Calculated properties

Formula  System  Method  Remark  Result
amorphous SiO<sub>2</sub> with 4.1×10¹⁴ OH/cm²  reaction O-H* + HfCp2Me2 → O-Hf(C5H5)2Me* + CH4 (HfCp2Me2 = bis(cyclopentadienyl)dimethylhafnium) at a full inhibitor layer of trimethoxy(propyl)silane (bound by Si(nPr)(OMe)3 + H* → SiC5H13O2* + CH4O; 2.8 per nm²), less one molecule per cell,, 1.45 nm² supercell, gas pressure 10 Pa  transition-state theory on ωB97M-V//r2SCAN+rVV10  not checked against measurements; one patch of a glass that a learned potential made; the slab has a lower form; with estimated vibrations  Arrhenius E<sub>a</sub> of the reaction from the adsorbed state at 250 °C 0.84 eV; log10 of the first-order rate constant for reaction of the adsorbed species, in s⁻¹, at 250 °C 2.8; log k<sub>b</sub> (base 10, backward reaction, s⁻¹) at 250 °C -14.0; −k<sub>B</sub> d ln k<sub>des</sub>/d(1/T) of the gaseous product at 250 °C 0.29 eV; lg(k<sub>des</sub>/s⁻¹) for gaseous product desorption, T = 250 °C 9.8; log10 of the reaction probability per surface collision at 250 °C -7.5
amorphous HfO<sub>2</sub> with 6.7×10¹⁴ OH/cm²  reaction O-H* + Hf(NMe2)4 → O-Hf(NMe2)3* + HNMe2 (Hf(NMe2)4 = tetrakis(dimethylamido)hafnium) at a full inhibitor layer of pyrrole (bound by pyrrole + OH* → C4H4N* + H2O; 3.3 per nm²), less one molecule per cell,, 1.19 nm² supercell, gas pressure 10 Pa  transition-state theory on rev-vdW-DF2//r2SCAN+rVV10  not checked against measurements; from a constrained structure, not a true saddle; one patch of a glass that a learned potential made; the top may be a constrained point on the way into the layer; with estimated vibrations  Arrhenius E<sub>a</sub> of the reaction from the adsorbed state at 250 °C 0.31 eV; log10 of the first-order rate constant for reaction of the adsorbed species, in s⁻¹, at 250 °C 4.5; log k<sub>b</sub> (base 10, backward reaction, s⁻¹) at 250 °C 0.4; log10 of the reaction probability per surface collision at 250 °C -6.9